cubic CaRh$_2$O$_4$ in Fd$\bar{3}$m, cubic, uniaxial ε_[111] = +4.5%, ε$_⊥$ = 0 / DFT (PBE) / calculated E$_g$ (direct) 1.177 eV
orthorhombic PbSrZr$_2$O$_6$ in Amm2, orthorhombic, cell parameters taken from BaSrZr$_2$O$_6$ / HSE06@PBE / calculated E$_g$ (direct) 5.066 eV
tetragonal LiBaGaP$_2$ in I$\bar{4}$m2, tetragonal, +1% strain applied along the [001] axis / HSE06@PBE / calculated E$_g$ (direct) 1.260 eV
cubic germanium monotelluride / HSE06@PBE / calculated E$_g$ (direct) 0.355 eV
rhombohedral Y$_2$TlGaO$_6$ in R3, rhombohedral / DFT (PBEsol) / calculated E$_g$ (direct) 1.723 eV
tetragonal lead zirconate titanate 50/50 in I4/m, tetragonal / DFT (PBE) / calculated E$_g$ (direct) 2.255 eV
hexagonal B$_6$N$_5$As in P$\bar{6}$m2, hexagonal / r2SCAN+rVV10 / calculated E$_g$ (direct) 0.466 eV
hexagonal hafnium monocarbide in P6$_3$mc, hexagonal, (0001) biaxial strain, ε = -0.5% / WC / calculated E$_g$ (direct) 0.801 eV
hexagonal tripotassium antimonide / hybrid DFT (HSE06) / calculated E$_g$ (direct) 0.947 eV [measured: band gap = 1.1 eV (α)]
trigonal Cd$_3$S$_2$Se in P3m1, trigonal / GW (G0W0 from LDA) / calculated E$_g$ (direct) 1.183 eV
ScCu2InO4 in P-3m1 / hybrid DFT (HSE06) / calculated E$_g$ (direct) 3.080 eV
cubic BZO / hybrid DFT (HSE06) / calculated E$_g$ (direct) 5.017 eV [measured: smallest direct gap = 5.3 eV (cubic perovskite, Γ-Γ)]